Calculated properties

## the reaction Rh(CH2CHCHCH2)(Cp)* + O* → Rh(cyclo[CCHCHCHCH])(CH2CHCHCH2)* + OH* on Rh(111) precovered with 10.2 O per nm², 1.57 nm² cell
RPBE//rev-vdW-DF2 results
remark: an adsorbate's ring lies on the surface, and has nearly left its metal; the barrier may be too high, as the path starts above the reactants' lowest state
E_act vs. separately adsorbed reactants: 0.41 eV

## reaction Al(CH3CH(CH2)CH3)* + H* → Al* + CH3CH(CH3)CH3* on Al/Cu-terminated η2-CuAl(001) (axes b < c < a)
RPBE//rev-vdW-DF2 results
remark: a lower minimum lies just before the saddle
E_act vs. separately adsorbed reactants: 1.36 eV

## reaction CH2CH* + O* → C2H2* + OH* on the Ir(100) surface
rev-vdW-DF2 results
remark: this method missed its lab check
E_act vs. separately adsorbed reactants: 0.96 eV

## elementary step ZrHBr3(ads) + H(ads) → ZrBr3(ads) + H2(ads) on D023-ZrAl3(110) (Al termination)
RPBE//rev-vdW-DF2 results
remark: only an estimate, as no saddle converged
E_act vs. separately adsorbed reactants: 1.43 eV

## Ru(CH2CHCHCH2)(CO)3* + O* → Ru(CO)3* + CH2CHCHCH2O* over Ru(0001) at an O precoverage of 10.1 per nm², 1.59 nm² cell
rev-vdW-DF2 results
remark: this method missed its lab check on clean surfaces' barriers; a ligand is bound by another atom than usual; the barrier may be too low, as DFT didn't follow the whole path; a lower path may have been missed; only an estimate, as no saddle converged
E_act vs. separately adsorbed reactants: 2.47 eV

## reaction Al(CH3CH(CH2)CH3)2* + Ni(tmeda)Cl2* → Al(CH3CH(CH2)CH3)2Cl* + Ni(tmeda)Cl* on Al/Ni-terminated NiAl(110), tmeda: tetramethylethylenediamine
r2SCAN+rVV10//rev-vdW-DF2 results
remark: the same calculation in rev-vdW-DF2 missed its lab check; the path may rise further; only an estimate, as no saddle converged; further bonds break past the saddle
E_act vs. separately adsorbed reactants: 0.31 eV

## Mo(CH2CHCH2)4* + O* → Mo(CH2CHCH2)3(CH2CHCH)* + OH* over Mo(110) at an O precoverage of 9.1 per nm², 1.75 nm² cell
RPBE//rev-vdW-DF2 results
E_act vs. separately adsorbed reactants: 1.99 eV

## the reaction Hf(NH)Br2* + H* → Hf(NH)Br* + HBr* on Hf/N-terminated HfN(100)
RPBE//rev-vdW-DF2 results
remark: freeing the products takes more than this barrier; the path's real top is probably higher; only an estimate, as no saddle converged; a reactant or product has no intact minimum
E_act vs. separately adsorbed reactants: 2.72 eV

## RuCl2(CO)3* + H* → RuCl(CO)3* + HCl* on Al-terminated RuAl(100) with a H precoverage of 13.0 per nm², 1.07 nm² cell
rev-vdW-DF2 results
remark: this method missed its lab check on clean surfaces' barriers; the layer rearranges into a higher form than its reference, and a lower one may exist; it may split as it lands; only an estimate, as no saddle converged
E_act vs. separately adsorbed reactants: 2.35 eV